First-principles data

1. HI/Si(100)-(2×1)-Cl (one Cl bonded to each dimer atom), coverage 0.85 × 10¹⁴ cm⁻², molecular state: rev-vdW-DF2//r2SCAN+rVV10 (remark: not checked against measurements) adsorption energy (negative if bound) -0.15 eV
2. AsH3 on unpassivated, bare Rh(111), coverage 1.01 × 10¹⁴ cm⁻², molecular state: rev-vdW-DF2 (remark: at best metastable, as a reacted form is lower in r2SCAN+rVV10) shortest bond from adsorbate As to surface Rh 2.37 Å
3. the gas-phase silylation Pt(MeCp)(CH3)3 + SiH2Cl2 → Pt(SiHCl2)(MeCp)(CH3)2 + CH4: r2SCAN-D4//ωB97X-D3(BJ) (remark: not checked against measurements) reaction enthalpy at 298 K -151.4 kJ/mol
4. clean Ru(0001) surface, reaction [C11H19O2]* + Ru(tmm)(CO)3 → [C11H19O2]Ru(tmm)(CO)2* + CO (Ru(tmm)(CO)3 = tricarbonyl(trimethylenemethane)ruthenium) at a full inhibitor layer of 2,2,6,6-tetramethyl-3,5-heptanedione (enol) (bound by Hthd → C11H19O2* + ½ H2; 1.9 per nm²), supercell area 1.57 nm², p_gas = 10 Pa: transition-state theory on rev-vdW-DF2//r2SCAN+rVV10 (remark: not checked against measurements; an unconfirmed saddle; with estimated vibrations) log10 of the rate constant of the reaction from the adsorbed state in s⁻¹ (250 °C) -6.4
5. ferroelectric o-phase (Pca21) ZrO2 (001) layer between two grounded N-terminated VN (111) contacts, monodomain film of 8 cation layers, rocksalt VN electrodes strained to the film lattice, sharp interfaces, P relative to cubic fluorite: spin-polarized r2SCAN+rVV10 on geometries relaxed without spin (remark: the same calculation in HSE06 missed its lab check; the electrode is strained by up to 5.0%; an electrode reconstructed) electron barrier (interface that the polarization points away from) 2.10 eV, electron barrier (interface that the polarization points toward) 2.61 eV, hole barrier (interface that the polarization points away from) 2.35 eV, hole barrier (interface that the polarization points toward) 1.84 eV
6. substitutional Mg on Si sites at the (011) twin boundary of C54-TiSi2, 1 solute atom per 1.13 nm², axes chosen with a < b < c: r2SCAN meta-GGA (remark: not checked against measurements) segregation energy from a substitutional site in bulk TiSi2 (negative if bound) (most stable site) 0.02 eV
7. ferroelectric orthorhombic ZrO2, Y on the Zr site, chemical potentials referenced to the elemental phases: r2SCAN with HSE06 band edges (remark: not checked against measurements) formation energy with Fermi level in mid gap 0.57 eV, most stable charge with Fermi level in mid gap -1 e
8. amorphous Al2O3 with 7.2 OH per nm², isopropanol adsorbed, 1.11 nm² cell, gas at 10 Pa: transition-state theory on HSE06-D3(BJ)//r2SCAN+rVV10 (remark: not checked against measurements; one patch of a glass that a learned potential made; the slab has a lower form) log10 of the equilibrium fractional coverage by the intact molecule, ignoring reactions (250 °C) -2.5
9. InGaZnO4 in the amorphous state, Ga atom (with a share of the trapped electrons; neighbours O at 1.83, 1.86 and 1.87 Å; nearest metal In at 2.75 Å; 1.43 Å from the defect) at an O vacancy holding one H (charge -1; as H on metal; the missing O was bonded to 1 In, 1 Ga and 1 Zn; nearest metals Ga at 1.4 Å, In at 1.7 Å, Zn at 2.2 Å, Zn at 3.3 Å and In at 3.5 Å): LAK on r2SCAN geometries (remark: such values missed their lab check; a learned potential made the glass; metals trap two of the electrons, and in HSE06 such forms are almost never as stable as charge +1) quadrupole coupling C_Q of ⁷¹Ga -11.0 MHz, field-gradient asymmetry η 0.22
10. an extra Bi atom in hydrogenated amorphous silicon carbonitride (SiCN:H) with 39% H, charge 0, mean over cells' lowest sites: PBEsol on r2SCAN geometries (remark: not checked against measurements; the glass is a bond-switching model; the glass settled further in some cells) solution energy (against bulk Bi) 1.73 eV, solution energy (against a free Bi atom) -1.17 eV
11. interstitial H atom near the interface of a SiO2 layer on Si(110), 0.1 Å on the Si side of interface 2, coordinated by 2 Si at charge +1 and by 1 Si at charge -1: TASK (remark: one site in one model; a metastable level in HSE06; its depth differs with its charge; the same calculation in HSE06 missed its lab check) transition level above valence band of Si (+1/0) 0.73 eV
12. C2H4 on unpassivated, bare W(110), coverage 0.88 × 10¹⁴ cm⁻², molecular state: RPBE shortest bond from adsorbate C to surface W 2.20 Å
13. aqueous [InF3(H2O)3], octahedral, singlet: B3LYP-D4/C-PCM with 12 explicit outer waters mean bond length from In to F 2.114 Å, mean bond length from In to water 2.195 Å, number of hydrogen bonds donated to the outer waters 6, number of hydrogen bonds accepted from the outer waters 6
14. dissociative electron capture by gaseous SiCl4 to give SiCl3⁻ and atomic chlorine: ωB97M-V//ωB97X-D3(BJ) (remark: not checked against measurements) thermochemical threshold energy at 0 K 1.71 eV
15. AlCu (C2/m), Cu-rich by 0.2 at.%, β = 125°: RPBE + transition-state theory with r2SCAN vibrations (remark: the same calculation in r2SCAN missed its lab check on diffusion in compounds; leaves out a mechanism that could be faster; a lower path may exist) Arrhenius activation energy at 300 °C of the net-transport (not tracer) diffusivity of whole formula units (along a) 1.49 eV, log10 of the net-transport (not tracer) diffusivity of whole formula units in cm²/s at 100 °C (along a) -21.8, log10 of the net-transport (not tracer) diffusivity of whole formula units in cm²/s at 300 °C (along a) -14.5, log10 of the net-transport (not tracer) diffusivity of whole formula units in cm²/s at 400 °C (along a) -12.5
16. rutile SnO2, Ti on the Sn site: r2SCAN meta-GGA Bader charge of the Ti atom (defect charge 0) 2.41 e